monolayer MoTe$_{2}$ contacted by Re (0001) was studied in r2SCAN+rVV10 with HSE06 band edges (remark: this method failed a lab check: a barrier's change between two contacts, against spectra), where its electron barrier equals 0.590 eV and its hole barrier equals 0.786 eV.

Within r²SCAN, Ga3W on amorphous Al2O3 (remark: a learned potential made the glass) is found to have a work function of the parted electrode of 4.30 eV and a unrelaxed work of separation of 0.809 J/m².

Within r2SCAN+rVV10 with HSE06 band edges, a BeTe (110)/Ba$_{2}$ZrO$_{4}$ (001) junction is found to have a valence offset (film less substrate) of 1.89 eV and a conduction offset (film less substrate) of -0.341 eV.

YNi2Al5 (Immm) was studied in r²SCAN, where its energy given off on taking up solid Mg equals 0.00 eV per Mg atom and its mass that the first step takes up as Mg equals 0.0 %.

monolayer WSi$_{2}$N$_{4}$ contacted by Ta (100) was studied in r2SCAN+rVV10 with HSE06 band edges (remark: the sheet didn't stay whole; this method failed a lab check: a barrier's change between two contacts, against spectra), where its electron barrier equals 0.732 eV and its hole barrier equals 1.96 eV.

Within r2SCAN+rVV10 with HSE06 band edges, a SrN$_{2}$O$_{6}$ (100)/NaLuS$_{2}$ (10$\bar{1}$4) junction is found to have a valence offset (film less substrate) of -3.50 eV and a conduction offset (film less substrate) of -0.965 eV.

RbLaSe$_{2}$ (0001) on ZnTe (111)B, fit 2 was studied in r2SCAN+rVV10, where its work of separation equals 0.731 J/m², its shortest distance across equals 2.27 Å and its interface dipole equals -4.67 eV.

Within r2SCAN+rVV10 with HSE06 band edges, Fm-3m NaCl(110) on R-3m LiRhO2(10-14) is found to have a valence offset (film less substrate) of -2.55 eV and a conduction offset (film less substrate) of 0.752 eV.

Within r2SCAN+rVV10, LiTl (110) on Ta$_{2}$Ni (110), fit 2 is found to have a work of separation of 2.63 J/m², a shortest distance across of 2.80 Å and a contact potential of -0.331 eV.

Within r2SCAN+rVV10, Fm-3m Ag(110) on P63/mmc CaIn2P2(10-10) is found to have a shortest distance across of 2.59 Å and an interface dipole of 0.667 eV.

Nb (110) on a fluorite-type ThO$_{2}$ (111) substrate was studied in r2SCAN+rVV10 with HSE06 band edges, where its electron barrier equals 1.64 eV.

Within r2SCAN+rVV10, ZnSe (110) on ScVO$_{4}$ (101) is found to have a work of separation of 0.413 J/m², a shortest distance across of 2.06 Å and an interface dipole of 1.25 eV.

Within r2SCAN+rVV10 with HSE06 band edges, a Co$_{3}$O$_{4}$ (100)/CaGeN$_{2}$ (001) junction is found to have a valence offset (film less substrate) of -0.183 eV and a conduction offset (film less substrate) of -0.992 eV.

an Y$_{3}$GaO$_{6}$ (110)/trigonal SiO$_{2}$ (10$\bar{1}$0) junction was studied in r2SCAN+rVV10 with HSE06 band edges, where its valence offset (film less substrate) equals 1.56 eV and its conduction offset (film less substrate) equals -0.872 eV.

Within r2SCAN+rVV10, TiN (001) on a ZrO$_{2}$ (100) (polar orthorhombic hafnia type) substrate is found to have a spacing of 1.88 Å.

Within HSE06 with spin–orbit coupling, an Al$_{0.75}$Ga$_{0.25}$As$_{0.0625}$Sb$_{0.9375}$/InAs heterostructure, coherently strained to (001)-oriented AlSb is found to have an electron barrier from the first layer into the second of -1.39 eV, a hole barrier from the first layer into the second of 0.221 eV, a computed first layer's gap of 1.34 eV and a computed second layer's gap of 0.175 eV.

a CuAlTe$_{2}$ (110)/BaSnO$_{3}$ (110) junction was studied in r2SCAN+rVV10 with HSE06 band edges, where its valence offset (film less substrate) equals 2.84 eV and its conduction offset (film less substrate) equals 2.37 eV.

RuAl (110) on a rock salt-type KCl (001) substrate was studied in r2SCAN+rVV10, where its spacing equals 2.92 Å.

Co$_{4}$Ga$_{3}$Ti (I4/mmm, #139) was studied in r²SCAN, where its energy of formation equals -0.3 eV/atom.

InGaP$_{2}$ (112) [zincblende (110)] on Si$_{3}$Ge (112) [diamond structure (110)] was studied in r2SCAN+rVV10, where its work of separation equals 2.56 J/m², its shortest distance across equals 2.26 Å and its interface dipole equals -0.222 eV.

Within a dielectric-dependent hybrid with spin–orbit coupling, a β-AlGaO$_{3}$/β-(Al$_{x}$Ga$_{1-x}$)$_{2}$O$_{3}$ (x = 0.25) heterostructure, coherently strained to ($\bar{2}$01)-oriented β-Al$_{1.5}$Ga$_{0.5}$O$_{3}$ (remark: this method failed a lab check: barrier for holes) is found to have a hole barrier from the first layer into the second of -0.176 eV.

Cr (110) on VTc (110), fit 4 was studied in r2SCAN+rVV10, where its work of separation equals 5.32 J/m², its shortest distance across equals 2.57 Å and its contact potential equals -0.158 eV.

Within r2SCAN+rVV10, bcc W (110) on CuCl (110) is found to have a shortest distance across of 2.54 Å and an interface dipole of 0.289 eV.

Within a dielectric-dependent hybrid with spin–orbit coupling, a β-(In$_{x}$Ga$_{1-x}$)$_{2}$O$_{3}$ (x = 0.125)/β-Al$_{0.75}$In$_{0.5}$Ga$_{0.75}$O$_{3}$ heterostructure, coherently strained to (010)-oriented β-Al$_{0.25}$In$_{0.25}$Ga$_{1.5}$O$_{3}$ is found to have an electron barrier from the first layer into the second of 0.219 eV, a computed first layer's gap of 4.79 eV and a computed second layer's gap of 4.96 eV.